Simulation summary

Compound & Symmetry & Case & Theory & Remark & Result \\
\hline
cubic intermetallic TmNi4In & #216 & - & DFT (r2SCAN) & - & density of electronic states g(E) within roughly 0.4 eV on either side of the Fermi level 1.334 states/eV per atom; spin polarisation near the Fermi level -53.95 %; maximum site-projected spin moment 1.671 μB \\
Ba$_{2}$Pt$_{5}$Au$_{5}$ & Pmmm & - & AM05 & - & density of electronic states g(E) within roughly 0.4 eV on either side of the Fermi level 0.483 states/eV per atom \\
La$_{2}$Sb & P4/nmm & neutral V$_\text{Sb}$ defect, 24-atom supercell & hybrid DFT (HSE06) & - & density of electronic states g(E) within roughly 0.4 eV on either side of the Fermi level 0.936 states/eV per atom \\
Sc6PtSeS & P-6 & - & HSEsol & - & density of electronic states g(E) within roughly 0.4 eV on either side of the Fermi level 0.714 states/eV per atom; highest zone-center phonon frequency of the computed cell 283.6 cm-1; mixing energy relative to Sc$_{6}$PtSe$_{2}$ and Sc$_{6}$PtS$_{2}$ in the P-62m structure 1.364 meV atom⁻¹ \\
LaMn$_{2}$Al$_{2}$C & P4/mmm & - & mBEEF & - & density of electronic states g(E) within roughly 0.4 eV on either side of the Fermi level 0.563 states/eV per atom; spin polarisation near the Fermi level 19.51 %; maximum site-projected spin moment 2.675 μB \\
L12 VIr$_{3}$ & - & Hf$_\text{V}$ defect, substitution level 1/8 & optB88-vdW & - & density of electronic states g(E) within roughly 0.4 eV on either side of the Fermi level 0.614 states/eV per atom \\
Sc$_{5}$TeSe$_{5}$ & P-1 & neutral Sc$_\text{Se}$ defect (site 1 of 3), 33-atom supercell & hybrid DFT (HSE06) & - & density of electronic states g(E) within roughly 0.4 eV on either side of the Fermi level 0.452 states/eV per atom \\
CrRhPt$_{14}$ & P4/mmm & - & DFT (PBEsol) & - & density of electronic states g(E) within roughly 0.4 eV on either side of the Fermi level 1.365 states/eV per atom; spin polarisation near the Fermi level 14.35 %; maximum site-projected spin moment 2.427 μB \\
HfMoN$_{2}$ & P312 & - & HSE12s & - & density of electronic states g(E) within roughly 0.4 eV on either side of the Fermi level 0.265 states/eV per atom \\
Sr$_{4}$CaAl$_{9}$ & R-3m & neutral O$_\text{i}$ defect, 28-atom supercell & BLYP & - & density of electronic states g(E) within roughly 0.4 eV on either side of the Fermi level 0.415 states/eV per atom \\
MoRuAl$_{4}$ & Cmmm & - & DFT (r2SCAN) & - & density of electronic states g(E) within roughly 0.4 eV on either side of the Fermi level 0.821 states/eV per atom \\
ordered Ta$_{0.5}$Nb$_{0.5}$W & F-43m & - & MS0 & - & density of electronic states g(E) within roughly 0.4 eV on either side of the Fermi level 0.690 states/eV per atom \\
CrB-type ScSi & - & Pb$_\text{Sc}$ defect, substitution level 1/14 & hybrid DFT (HSE06) & - & density of electronic states g(E) within roughly 0.4 eV on either side of the Fermi level 0.394 states/eV per atom \\
Ag$_{5}$Cu$_{2}$ & C2/m & neutral Ag$_\text{Cu}$ defect, 35-atom supercell & DFT (r2SCAN) & - & density of electronic states g(E) within roughly 0.4 eV on either side of the Fermi level 0.275 states/eV per atom \\
A15 V$_{3}$Al & - & Re$_\text{Al}$ defect, substitution level 1/8 & DFT (r2SCAN) & - & density of electronic states g(E) within roughly 0.4 eV on either side of the Fermi level 1.272 states/eV per atom \\
TiMo$_{3}$S$_{7}$Te & P3m1 & neutral Mo$_\text{S}$ defect (site 6 of 7), 36-atom supercell & r2SCAN+rVV10 & - & density of electronic states g(E) within roughly 0.4 eV on either side of the Fermi level 0.284 states/eV per atom; spin polarisation near the Fermi level 45.41 %; net spin magnetization integrated over the cell 3.995 μB; maximum site-projected spin moment 1.935 μB \\
Sr$_{2}$HfAlO$_{6}$ & Fm-3m & Ca$_\text{Sr}$ defect, substitution level 1/8 & hybrid DFT (HSE06) & - & density of electronic states g(E) within roughly 0.4 eV on either side of the Fermi level 0.371 states/eV per atom \\
IrO$_{2}$ & Pa-3 & - & vdW-DF3-opt1 & - & density of electronic states g(E) within roughly 0.4 eV on either side of the Fermi level 0.617 states/eV per atom \\
Cs$_{2}$Mo$_{3}$As$_{3}$ & P-6m2 & Ge$_\text{As}$ defect (site 2 of 2), substitution level 1/12 & HSE12s & - & density of electronic states g(E) within roughly 0.4 eV on either side of the Fermi level 0.354 states/eV per atom \\
SrY$_{2}$Al$_{9}$ & R-3m & K$_\text{Sr}$ defect, substitution level 1/4 & r2SCAN+SOC & - & density of electronic states g(E) within roughly 0.4 eV on either side of the Fermi level 0.409 states/eV per atom \\
Pt2Al3 & P-3m1 & Ti substituting for Pt, 1 in 18 & DFT (r2SCAN) & - & density of electronic states g(E) within roughly 0.4 eV on either side of the Fermi level 0.268 states/eV per atom \\
Ca$_{5}$Si$_{2}$Bi & Fmmm & neutral Ca$_\text{i}$ defect, 32-atom supercell & v2-sregTM & doubtful: the average over energy may be far from the value at the Fermi level itself, and can even change the other way & density of electronic states g(E) within roughly 0.4 eV on either side of the Fermi level 0.432 states/eV per atom \\
Ta$_{4}$NiAl & P4/mcc & - & DFT (r2SCAN) & - & density of electronic states g(E) within roughly 0.4 eV on either side of the Fermi level 0.689 states/eV per atom \\
Ge$_{5}$Si$_{2}$C & Cmm2 & - & DFT (r2SCAN) & - & density of electronic states g(E) within roughly 0.4 eV on either side of the Fermi level 0.081 states/eV per atom \\
Ti$_{3}$Nb$_{2}$Al$_{2}$C$_{3}$ & R3m & neutral V$_\text{C}$ defect (site 3 of 3), 40-atom supercell & r2SCAN+D3(BJ) & - & density of electronic states g(E) within roughly 0.4 eV on either side of the Fermi level 0.406 states/eV per atom \\
NbPd5Al & P4/mmm & Zn substituting for Pd (11-fold site), 1 in 20 & optB88-vdW & - & density of electronic states g(E) within roughly 0.4 eV on either side of the Fermi level 0.731 states/eV per atom \\
Mg3PtAl3Ge2 & P-62m & Si substituting for Ge, 1 in 6 & LAK & doubtful & density of electronic states g(E) within roughly 0.4 eV on either side of the Fermi level 0.222 states/eV per atom \\
Mg$_{3}$IrZn$_{8}$ & P3m1 & - & DFT-LDA & - & density of electronic states g(E) within roughly 0.4 eV on either side of the Fermi level 0.270 states/eV per atom \\
Ca$_{2}$RuRh$_{3}$Si$_{4}$ & P-4m2 & Co$_\text{Rh}$ defect (site 2 of 3), substitution level 1/12 & hybrid DFT (HSE06) & - & density of electronic states g(E) within roughly 0.4 eV on either side of the Fermi level 0.277 states/eV per atom \\
Zr$_{4}$AuAg & P4/mmm & - & TM & - & density of electronic states g(E) within roughly 0.4 eV on either side of the Fermi level 0.726 states/eV per atom \\
Y$_{4}$Rh$_{3}$Pd & P4/mmm & - & MS-B86bl & - & density of electronic states g(E) within roughly 0.4 eV on either side of the Fermi level 0.512 states/eV per atom \\
FePdNi$_{2}$N & P4/mmm & Al$_\text{Fe}$ defect, substitution level 1/6 & hybrid DFT (HSE06) & - & density of electronic states g(E) within roughly 0.4 eV on either side of the Fermi level 0.230 states/eV per atom; spin polarisation near the Fermi level -46.18 %; net spin magnetization integrated over the cell 22.95 μB; maximum site-projected spin moment 3.253 μB \\